First-principles data

At the r2SCAN+rVV10 level, Pmn2_1 WTe2 (001)/P-4m2 InGaSb2 (100) [zincblende (110)] shows a shortest interatomic distance across the interface of 3.41 Å and an interface dipole Δ of 0.22 eV.